Simulation summary

Formula & Space group & Case & Theory & Remark & Result \\
\hline
rhodium & Fm$\bar{3}$m, No. 225 & aluminum atoms randomly occupying rhodium lattice sites, 2.9 per 100 lattice sites & r2SCAN on PBEsol geometries & - & approximate percentage of the projected density of states at E$_{F}$ on Rh atoms 100 %; approximate percentage of the projected density of states at E$_{F}$ on Al atoms 0.0 % \\
tantalum carbide & Fm$\bar{3}$m, No. 225 & nitrogen atoms randomly occupying carbon lattice sites, 12.0 per 100 lattice sites, or 24% of the C sites & r2SCAN on PBEsol geometries & - & approximate percentage of the projected density of states at E$_{F}$ on Ta atoms 85 %; approximate percentage of the projected density of states at E$_{F}$ on C atoms 11 %; approximate percentage of the projected density of states at E$_{F}$ on N atoms 4 % \\
PtSi & Pnma & antisite disorder, long-range order parameter 0.50, where 1 is ordered and 0 random & r2SCAN on PBEsol geometries & the perfect host distorts too; the lattice partly rebuilt itself on relaxing; a cell changed shape, which a film might not allow; not fully relaxed & approximate percentage of the projected density of states at E$_{F}$ on Si atoms 22 %; approximate percentage of the projected density of states at E$_{F}$ on Pt atoms 78 % \\
zirconium trialuminide & I4/mmm, No. 139 & antisite mixing between the sublattices, D023 structure, long-range order parameter 0.49, where 1 is ordered and 0 random & r2SCAN on PBEsol geometries & a cell changed shape, which a film might not allow & approximate percentage of the projected density of states at E$_{F}$ on Zr atoms 73 %; approximate percentage of the projected density of states at E$_{F}$ on Al atoms 27 % \\
IrSi & Pnma & randomly placed Si atoms on Ir sites, 3.0 per 100 lattice sites, or 6% of the Ir sites & r2SCAN on PBEsol geometries & a cell changed shape, which a film might not allow & approximate percentage of the projected density of states at E$_{F}$ on Si atoms 14 %; approximate percentage of the projected density of states at E$_{F}$ on Ir atoms 86 % \\
rhodium aluminide & Pm$\bar{3}$m, No. 221 & antisite mixing between the sublattices, long-range order parameter 0.75, where 1 is ordered and 0 random & r2SCAN on PBEsol geometries & - & approximate percentage of the projected density of states at E$_{F}$ on Rh atoms 96 %; approximate percentage of the projected density of states at E$_{F}$ on Al atoms 4 % \\
Al3Ti & I4/mmm & randomly placed Al atoms on Ti sites, D022 structure, 6.2 per 100 lattice sites, or 25% of the Ti sites & r2SCAN on PBEsol geometries & - & approximate percentage of the projected density of states at E$_{F}$ on Ti atoms 78 %; approximate percentage of the projected density of states at E$_{F}$ on Al atoms 22 % \\
amorphous V3Si & - & melt-quenched & r2SCAN on PBEsol geometries & a learned potential made the glass & rough fraction of the site-projected N(E$_{F}$) on V sites 99 %; rough fraction of the site-projected N(E$_{F}$) on Si sites 1 % \\
amorphous Ru54Ta36N10 & - & melt-quenched & r2SCAN on PBEsol geometries & a learned potential made the glass & rough fraction of the site-projected N(E$_{F}$) on Ru sites 71 %; rough fraction of the site-projected N(E$_{F}$) on Ta sites 28 %; rough fraction of the site-projected N(E$_{F}$) on N sites 1 % \\
copper & Fm$\bar{3}$m, No. 225 & silicon atoms randomly occupying copper lattice sites, 12.0 per 100 lattice sites & r2SCAN on PBEsol geometries & - & approximate percentage of the projected density of states at E$_{F}$ on Cu atoms 92 %; approximate percentage of the projected density of states at E$_{F}$ on Si atoms 8 % \\
lithium aluminide & Fd$\bar{3}$m, No. 227 & lithium atoms randomly occupying aluminum lattice sites, 6.2 per 100 lattice sites, or 12% of the Al sites & r2SCAN on PBEsol geometries & - & approximate percentage of the projected density of states at E$_{F}$ on Li atoms 37 %; approximate percentage of the projected density of states at E$_{F}$ on Al atoms 63 % \\
TiN & Fm-3m & randomly placed Al atoms on Ti sites, 5.8 per 100 lattice sites, or 12% of the Ti sites & r2SCAN on PBEsol geometries & - & approximate percentage of the projected density of states at E$_{F}$ on Ti atoms 89 %; approximate percentage of the projected density of states at E$_{F}$ on N atoms 11 %; approximate percentage of the projected density of states at E$_{F}$ on Al atoms 0.0 % \\
osmium monosilicide & Pm$\bar{3}$m, No. 221 & random distribution of osmium vacancies, 6.1 per 100 lattice sites, or 12% of the Os sites & r2SCAN on PBEsol geometries & - & approximate percentage of the projected density of states at E$_{F}$ on Si atoms 19 %; approximate percentage of the projected density of states at E$_{F}$ on Os atoms 81 % \\
amorphous Ir80C20 & - & melt-quenched & r2SCAN on PBEsol geometries & some light atoms bonded to each other; not fully relaxed; a learned potential made the glass & rough fraction of the site-projected N(E$_{F}$) on Ir sites 98 %; rough fraction of the site-projected N(E$_{F}$) on C sites 2 % \\
IrAl & Pm$\bar{3}$m, No. 221 & randomly located hydrogen interstitial defects (H_i), 11.8 per 100 lattice sites & r2SCAN on PBEsol geometries & a cell changed shape, which a film might not allow; not fully relaxed & approximate percentage of the projected density of states at E$_{F}$ on Ir atoms 96 %; approximate percentage of the projected density of states at E$_{F}$ on Al atoms 4 %; approximate percentage of the projected density of states at E$_{F}$ on H atoms 0.0 % \\
tantalum & Im$\bar{3}$m, No. 229 & randomly located boron interstitial defects (B_i), 6.0 per 100 lattice sites & r2SCAN on PBEsol geometries & - & approximate percentage of the projected density of states at E$_{F}$ on Ta atoms 99 %; approximate percentage of the projected density of states at E$_{F}$ on B atoms 1 % \\
Ru$_{2}$Al$_{3}$ & I4/mmm, No. 139 & random distribution of ruthenium vacancies, 6.0 per 100 lattice sites, or 15% of the Ru sites & r2SCAN on PBEsol geometries & - & approximate percentage of the projected density of states at E$_{F}$ on Al atoms 12 %; approximate percentage of the projected density of states at E$_{F}$ on Ru atoms 88 % \\
Ni5Al3 & Cmmm & randomly placed Ni vacancies, 6.2 per 100 lattice sites, or 10% of the Ni sites & r2SCAN on PBEsol geometries & a cell changed shape, which a film might not allow & approximate percentage of the projected density of states at E$_{F}$ on Al atoms 6 %; approximate percentage of the projected density of states at E$_{F}$ on Ni atoms 94 % \\
CoSi & P213 & randomly placed interstitial H atoms, 3.1 per 100 lattice sites & r2SCAN on PBEsol geometries & - & approximate percentage of the projected density of states at E$_{F}$ on Co atoms 94 %; approximate percentage of the projected density of states at E$_{F}$ on Si atoms 6 %; approximate percentage of the projected density of states at E$_{F}$ on H atoms 0.0 % \\
titanium disilicide & Cmcm, No. 63 & random distribution of titanium vacancies, 12.1 per 100 lattice sites, or 36% of the Ti sites & r2SCAN on PBEsol geometries & a cell changed shape, which a film might not allow & approximate percentage of the projected density of states at E$_{F}$ on Ti atoms 67 %; approximate percentage of the projected density of states at E$_{F}$ on Si atoms 33 % \\
nickel monosilicide & Pnma, No. 62 & random distribution of nickel vacancies, 12.0 per 100 lattice sites, or 24% of the Ni sites & r2SCAN on PBEsol geometries & a cell changed shape, which a film might not allow & approximate percentage of the projected density of states at E$_{F}$ on Ni atoms 74 %; approximate percentage of the projected density of states at E$_{F}$ on Si atoms 26 % \\
hafnium nitride & Fm$\bar{3}$m, No. 225 & silicon atoms randomly occupying hafnium lattice sites, 2.9 per 100 lattice sites, or 6% of the Hf sites & r2SCAN on PBEsol geometries & - & approximate percentage of the projected density of states at E$_{F}$ on Hf atoms 81 %; approximate percentage of the projected density of states at E$_{F}$ on N atoms 17 %; approximate percentage of the projected density of states at E$_{F}$ on Si atoms 2 % \\
Al3Lu & Pm-3m & randomly placed Lu vacancies, 5.8 per 100 lattice sites, or 23% of the Lu sites & r2SCAN on PBEsol geometries & - & approximate percentage of the projected density of states at E$_{F}$ on Lu atoms 60 %; approximate percentage of the projected density of states at E$_{F}$ on Al atoms 40 % \\
niobium trialuminide & I4/mmm, No. 139 & randomly located oxygen interstitial defects (O_i), D022 structure, 6.2 per 100 lattice sites & r2SCAN on PBEsol geometries & - & approximate percentage of the projected density of states at E$_{F}$ on Al atoms 8 %; approximate percentage of the projected density of states at E$_{F}$ on Nb atoms 89 %; approximate percentage of the projected density of states at E$_{F}$ on O atoms 3 % \\
Ru$_{35}$Al$_{65}$ in the amorphous state & - & melt-quenched & r2SCAN on PBEsol geometries & one sample is partly crystalline; a learned potential made the glass & rough fraction of the site-projected N(E$_{F}$) on Ru sites 90 %; rough fraction of the site-projected N(E$_{F}$) on Al sites 10 % \\
Mo$_{3}$Al & Pm$\bar{3}$n, No. 223 & random distribution of aluminum vacancies, 12.0 per 100 lattice sites, or 48% of the Al sites & r2SCAN on PBEsol geometries & - & approximate percentage of the projected density of states at E$_{F}$ on Al atoms 0.0 %; approximate percentage of the projected density of states at E$_{F}$ on Mo atoms 100 % \\
titanium monosilicide & Pnma, No. 62 & random distribution of titanium vacancies, 6.2 per 100 lattice sites, or 12% of the Ti sites & r2SCAN on PBEsol geometries & - & approximate percentage of the projected density of states at E$_{F}$ on Ti atoms 92 %; approximate percentage of the projected density of states at E$_{F}$ on Si atoms 8 % \\
ruthenium aluminide & Pm$\bar{3}$m, No. 221 & randomly located carbon interstitial defects (C_i), 6.1 per 100 lattice sites & r2SCAN on PBEsol geometries & - & approximate percentage of the projected density of states at E$_{F}$ on Ru atoms 98 %; approximate percentage of the projected density of states at E$_{F}$ on Al atoms 1 %; approximate percentage of the projected density of states at E$_{F}$ on C atoms 2 % \\
tantalum nitride & Fm$\bar{3}$m, No. 225 & random distribution of nitrogen vacancies, 12.0 per 100 lattice sites, or 24% of the N sites & r2SCAN on PBEsol geometries & the perfect host distorts too & approximate percentage of the projected density of states at E$_{F}$ on Ta atoms 90 %; approximate percentage of the projected density of states at E$_{F}$ on N atoms 10 % \\
CoSi2 & Fm-3m & randomly placed B atoms on Si sites, 2.9 per 100 lattice sites, or 4% of the Si sites & r2SCAN on PBEsol geometries & - & approximate percentage of the projected density of states at E$_{F}$ on Co atoms 79 %; approximate percentage of the projected density of states at E$_{F}$ on Si atoms 20 %; approximate percentage of the projected density of states at E$_{F}$ on B atoms 1 % \\
TaSi2 & P6222 & randomly placed Ta atoms on Si sites, 3.2 per 100 lattice sites, or 5% of the Si sites & r2SCAN on PBEsol geometries & - & approximate percentage of the projected density of states at E$_{F}$ on Ta atoms 85 %; approximate percentage of the projected density of states at E$_{F}$ on Si atoms 15 % \\
nickel monoaluminide & Pm$\bar{3}$m, No. 221 & randomly located carbon interstitial defects (C_i), 6.1 per 100 lattice sites, begun on the site that a learned potential chose & r2SCAN on PBEsol geometries & the interstitials may not be on their most stable site; many interstitials left their starting site & approximate percentage of the projected density of states at E$_{F}$ on Ni atoms 88 %; approximate percentage of the projected density of states at E$_{F}$ on Al atoms 8 %; approximate percentage of the projected density of states at E$_{F}$ on C atoms 4 % \\